Calculated properties

Crystal & Symmetry & System & Method & Remark & Result \\
\hline
ordered Rb$_{0.2}$K$_{0.8}$F & No. 12 & (110) slab, 10.8 Å slab & MS0 & doubtful: it includes the strain energy of another functional's geometry & surface energy per unit area 0.50 J/m2 \\
Hf$_2$Ni$_3$Cu$_4$ & C2/m & (001)-oriented surface, 12.0 Å thick layer & SG4 & doubtful: it includes the strain energy of another functional's geometry & surface energy per unit area 1.90 J/m2 \\
W$_3$MoS$_6$Te$_2$ & P$\bar{6}$m2 & neutral molybdenum antisite on the tellurium site, supercell of 36 atoms & rev-vdW-DF2 & doubtful: the moment doesn't fit the electron count, so bands are partly filled on this k-mesh & calculated HOMO-LUMO gap 0.000 eV \\
RuNi$_4$Al$_5$ & P4/mmm & (110)-oriented surface, 4.1 Å thick layer & DFT (r2SCAN) & - & surface energy per unit area 1.95 J/m2 \\
MnFe$_2$Ni & P$\bar{6}$m2 & (11$\bar{2}$0)-oriented surface, 3.7 Å thick layer & DFT (PBEsol) & doubtful: the cells may differ in a second way, such as a distortion that only some of them made, so their differences needn't come from the stated change & net magnetic moment μ 2.02 μB/atom \\
SrZnAsF & - & slab cut parallel to the (100) plane, approximately 8 Å thick, with Bi on the outermost As sites & DFT (PBEsol) & - & ionization potential (IP) 2.83 eV \\
Mn$_2$Co$_3$Al & Cmmm & (010)-oriented surface, 5.9 Å thick layer & DFT (r2SCAN) & - & electronic density of states near the Fermi level (within about 0.2 eV) 0.682 states/eV per atom; DOS spin polarization near E$_F$ -33.04 %; largest atomic spin magnetic moment 3.603 Bohr magnetons \\
Ba2Mg6Sn3 & P31m & Ca substituting for Mg (7-fold site), 1 in 18 & DFT (r2SCAN) & - & a-axis lattice constant 8.944 Å; length of lattice vector c 4.846 Å; average distance from the dopant site to its 7 nearest neighbors 3.247 Å; relative change in volume per atom 1.659 % \\